We ran DFT-r2SCAN on K$_{3}$Sc$_{3}$HfS$_{8}$ (space group R$\bar{3}$m, no. 166) and found that its quadrupole coupling size (Sc) is 2.39 MHz, its highest NQR line (Sc) is 0.467 MHz, its field gradient Vzz (Hf) is 2.64 ×10²¹ V/m², its field gradient's asymmetry (Hf) is 0.00, its quadrupole coupling size (Hf) is 215 MHz and its highest NQR line (Hf) is 46.1 MHz.
When Sr$_{2}$CrWO$_{6}$ (space group I4/mmm, no. 139) is calculated with r2SCAN+U, the quadrupole coupling size (Cr) is 4.16 MHz, the highest NQR line (Cr) is 2.08 MHz, the field gradient Vzz (W) is 7.83 ×10²¹ V/m² and the field gradient's asymmetry (W) is 0.00.
When C$_{10}$H$_{8}$Br$_{2}$CuI$_{2}$N$_{2}$ (space group C2/c, no. 15) is calculated with r2SCAN+rVV10, the quadrupole coupling size (Cu) is 12.9 MHz, the highest NQR line (Cu) is 6.60 MHz, the field gradient Vzz (I) is 114 ×10²¹ V/m², the field gradient's asymmetry (I) is 0.05, the quadrupole coupling size (I) is 1892 MHz and the highest NQR line (I) is 567 MHz.
We ran DFT-r2SCAN on SrPd$_{2}$ZnGa (space group I$\bar{4}$m2, no. 119) and found that its quadrupole coupling size (Pd) is 69.6 MHz, its highest NQR line (Pd) is 19.8 MHz, its field gradient Vzz (Zn) is 2.23 ×10²¹ V/m², its field gradient's asymmetry (Zn) is 0.00, its quadrupole coupling size (Zn) is 6.57 MHz and its highest NQR line (Zn) is 1.97 MHz.
We ran DFT-r2SCAN on NiRu$_{4}$Ir$_{4}$ (space group I4/mmm, no. 139) and found that its quadrupole coupling size (Ru) is 32.3 MHz and its highest NQR line (Ru) is 9.57 MHz.
We ran DFT-r2SCAN on LaCoAsN (space group P4/nmm, no. 129) and found that its quadrupole coupling size (Co) is 25.9 MHz, its highest NQR line (Co) is 5.55 MHz, its field gradient Vzz (As) is 15.6 ×10²¹ V/m², its field gradient's asymmetry (As) is 0.00, its quadrupole coupling size (As) is 118 MHz and its highest NQR line (As) is 58.8 MHz.
When K$_{2}$CaThF$_{8}$ (space group I$\bar{4}$m2, no. 119) is calculated with DFT-r2SCAN, the quadrupole coupling size (Th) is 274 MHz, the highest NQR line (Th) is 82.2 MHz, the field gradient Vzz (F) is 2.97 ×10²¹ V/m² and the field gradient's asymmetry (F) is 0.17.
We ran r2SCAN+rVV10 on Sr$_{2}$OBr$_{2}$ (space group Ibam, no. 72) and found that its quadrupole coupling size (O) is 0.940 MHz, its highest NQR line (O) is 0.259 MHz, its field gradient Vzz (Br) is 4.77 ×10²¹ V/m², its field gradient's asymmetry (Br) is 0.04, its quadrupole coupling size (Br) is 35.6 MHz and its highest NQR line (Br) is 17.8 MHz.
We ran r2SCAN+U on CaCrF$_{6}$ (space group R$\bar{3}$, no. 148) and found that its quadrupole coupling size (Cr) is 38.8 MHz, its highest NQR line (Cr) is 19.4 MHz, its field gradient Vzz (F) is 10.2 ×10²¹ V/m² and its field gradient's asymmetry (F) is 0.28.
When RbK3Zn4Cl12 (space group R32) is calculated with r2SCAN+rVV10, the quadrupole coupling size (K) is 0.334 MHz and the highest NQR line (K) is 0.190 MHz.
We ran DFT-r2SCAN on ScNiRuIn (space group Pmmm, no. 47) and found that its quadrupole coupling size (Ni) is 4.26 MHz, its highest NQR line (Ni) is 2.31 MHz, its field gradient Vzz (Ru) is 6.95 ×10²¹ V/m², its field gradient's asymmetry (Ru) is 0.99, its quadrupole coupling size (Ru) is 77.3 MHz and its highest NQR line (Ru) is 20.5 MHz.
When Sr$_{6}$ZnGa (space group I4/mmm, no. 139) is calculated with DFT-r2SCAN, the quadrupole coupling size (Ga) is 3.90 MHz and the highest NQR line (Ga) is 1.95 MHz.
When Cs$_{5}$TaO$_{4}$Cl$_{2}$ (space group Amm2, no. 38) is calculated with r2SCAN+rVV10, the quadrupole coupling size (Cl) is 3.70 MHz and the highest NQR line (Cl) is 1.90 MHz.
We ran DFT-r2SCAN on ScZrGaAl (space group P2/m) and found that its quadrupole coupling size (Zr) is 16.8 MHz, its highest NQR line (Zr) is 4.86 MHz, its field gradient Vzz (Ga) is -8.06 ×10²¹ V/m², its field gradient's asymmetry (Ga) is 0.15, its quadrupole coupling size (Ga) is 33.3 MHz and its highest NQR line (Ga) is 16.7 MHz.
When ordered Ba$_{0.5}$Ca$_{0.5}$Te (space group I4$_{1}$/amd, no. 141) is calculated with r2SCAN+rVV10, the quadrupole coupling size (Ca) is 1.99 MHz, the highest NQR line (Ca) is 0.426 MHz, the field gradient Vzz (Te) is 8.79 ×10²¹ V/m² and the field gradient's asymmetry (Te) is 0.88.
We ran r2SCAN+U+rVV10 on AgFe$_{2}$Br$_{6}$Cl$_{2}$ (space group P$\bar{1}$, no. 2) and found that its quadrupole coupling size (Cl) is 20.1 MHz and its highest NQR line (Cl) is 10.1 MHz.
When LaTaN$_{2}$ (space group R$\bar{3}$m, no. 166) is calculated with DFT-r2SCAN, the quadrupole coupling size (Ta) is 19.3 MHz, the highest NQR line (Ta) is 4.14 MHz, the field gradient Vzz (N) is -0.87 ×10²¹ V/m², the field gradient's asymmetry (N) is 0.00, the quadrupole coupling size (N) is 0.428 MHz and the highest NQR line (N) is 0.321 MHz.
When RbKTlCl$_{3}$ (space group P2$_{1}$/m, no. 11) is calculated with r2SCAN+rVV10, the quadrupole coupling size (K) is 1.81 MHz, the highest NQR line (K) is 0.905 MHz, the field gradient Vzz (Tl) is 8.41 ×10²¹ V/m² and the field gradient's asymmetry (Tl) is 0.54.
When RbNaPa2S5 (space group I4/mcm) is calculated with r2SCAN+rVV10, the quadrupole coupling size (Na) is 4.02 MHz and the highest NQR line (Na) is 2.01 MHz.
We ran DFT-r2SCAN on HfNb$_{2}$Ge$_{2}$ (space group P4/mbm, no. 127) and found that its quadrupole coupling size (Nb) is 17.2 MHz, its highest NQR line (Nb) is 2.86 MHz, its field gradient Vzz (Ge) is 5.32 ×10²¹ V/m², its field gradient's asymmetry (Ge) is 0.62, its quadrupole coupling size (Ge) is 25.2 MHz and its highest NQR line (Ge) is 4.07 MHz.
We ran DFT-r2SCAN on Au$_{6}$InGa$_{2}$ (space group C2/c, no. 15) and found that its quadrupole coupling size (Ga) is 28.0 MHz and its highest NQR line (Ga) is 15.0 MHz.
When Sr$_{3}$CrN$_{3}$ (space group P6$_{3}$/m, no. 176) is calculated with DFT-r2SCAN, the quadrupole coupling size (Cr) is 48.0 MHz, the highest NQR line (Cr) is 24.0 MHz, the field gradient Vzz (N) is 3.99 ×10²¹ V/m², the field gradient's asymmetry (N) is 0.35, the quadrupole coupling size (N) is 1.97 MHz and the highest NQR line (N) is 1.65 MHz.
When BaCa$_{2}$YPd (space group P4/mmm, no. 123) is calculated with DFT-r2SCAN, the quadrupole coupling size (Pd) is 242 MHz and the highest NQR line (Pd) is 72.6 MHz.
We ran DFT-r2SCAN on Ca$_{3}$Pd$_{9}$GeB$_{2}$ (space group P$\bar{3}$m1, no. 164) and found that its quadrupole coupling size (B) is 0.163 MHz and its highest NQR line (B) is 0.082 MHz.
When Sr2CaSnO (space group P4/mmm) is calculated with r2SCAN+rVV10, the quadrupole coupling size (O) is 1.05 MHz and the highest NQR line (O) is 0.316 MHz.
When RbMn(NO2)3 (space group R3) is calculated with r2SCAN+U, the quadrupole coupling size (Mn) is 15.6 MHz, the highest NQR line (Mn) is 4.68 MHz, the field gradient Vzz (N) is -10.9 ×10²¹ V/m², the field gradient's asymmetry (N) is 0.31, the quadrupole coupling size (N) is 5.38 MHz and the highest NQR line (N) is 4.45 MHz.
We ran r2SCAN+rVV10 on CsBiHgTe$_{3}$ (space group Cmcm, no. 63) and found that its quadrupole coupling size (Bi) is 132 MHz and its highest NQR line (Bi) is 22.0 MHz.
We ran DFT-r2SCAN on Ca$_{2}$Sb$_{2}$O$_{6}$(O$_{2}$) (space group P$\bar{1}$, no. 2) and found that its quadrupole coupling size (Sb) is 153 MHz and its highest NQR line (Sb) is 44.4 MHz.
We ran DFT-r2SCAN on KTiIO$_{6}$ (space group P312, no. 149) and found that its quadrupole coupling size (Ti) is 12.7 MHz, its highest NQR line (Ti) is 2.73 MHz, its field gradient Vzz (I) is 0.46 ×10²¹ V/m², its field gradient's asymmetry (I) is 0.00, its quadrupole coupling size (I) is 7.57 MHz and its highest NQR line (I) is 2.27 MHz.
When wurtzite AlAs (space group P63mc) is calculated with DFT-r2SCAN, the quadrupole coupling size (As) is 5.79 MHz and the highest NQR line (As) is 2.89 MHz.
We ran DFT-r2SCAN on Rb$_{2}$Sr(SeO$_{4}$)$_{2}$ (space group R$\bar{3}$m, no. 166) and found that its quadrupole coupling size (Sr) is 59.5 MHz, its highest NQR line (Sr) is 9.92 MHz, its field gradient Vzz (Se) is -1.00 ×10²¹ V/m² and its field gradient's asymmetry (Se) is 0.00.
When Y8RuAl3 (space group P63mc) is calculated with DFT-r2SCAN, the quadrupole coupling size (Al) is 3.99 MHz and the highest NQR line (Al) is 1.13 MHz.